Task: estimate the PET-OMAD-S (machine-learned potential) result for NbW3 (space group Immm, no. 71).
Answer: bulk modulus 257 GPa

Q: What does r2SCAN meta-GGA give for ordered Cd0.5Hg0.5Ge0.5Si0.5P2 (space group I-4, no. 82)?
A: The bulk modulus is 79 GPa.

Q: What does EAM (force field) give for Cu2Ni3Pd2 (space group Cm, no. 8)?
A: The bulk modulus is 129 GPa.

Q: What does PET-OMat-S (machine-learned potential) give for TaNb6Ru7 (space group C2/m)?
A: The bulk modulus is 228 GPa.

Task: estimate the PET-MAD-S 1.6 (machine-learned potential) result for Ra2SrPtO6 (space group Fm-3m).
Answer: bulk modulus 103 GPa

Task: estimate the GGA-PBEsol result for PtSi4P4 (space group P1, no. 1).
Answer: bulk modulus 100 GPa

Task: estimate the GGA-PBEsol result for RbNa2Bi (space group Pmmn, no. 59).
Answer: bulk modulus 11 GPa

Q: What does MEAM (force field) give for MnFe4Ni5 (space group P4/m, no. 83)?
A: The bulk modulus is 175 GPa.

Q: What does PBE0 give for CaMg3F8 (space group Immm, no. 71)?
A: The bulk modulus is 89 GPa.

Task: estimate the GGA-PBEsol result for AuSn5P4 (space group I4/mmm, no. 139).
Answer: bulk modulus 83 GPa

Task: estimate the SevenNet-0 (machine-learned potential) result for Ta6SnPb (space group F4132, no. 210).
Answer: bulk modulus 184 GPa

Q: What does PET-MAD-S 1.6 (machine-learned potential) give for Mg5STe2Se2 (space group Cm)?
A: The bulk modulus is 44 GPa.

Task: estimate the MACE-MPA-0 (machine-learned potential) result for Sc3PtZn3Si2 (space group P-62m).
Answer: bulk modulus 88 GPa

Task: estimate the PET-OMAD-S (machine-learned potential) result for Mg3Au4Zn (space group P4/mmm).
Answer: bulk modulus 94 GPa

Task: estimate the EAM (force field) result for AlPtNi12Cu2 (space group I4/mmm, no. 139).
Answer: bulk modulus 167 GPa

Task: estimate the GGA-PBEsol result for La3FeGa3Ge2 (space group P-62m, no. 189).
Answer: bulk modulus 78 GPa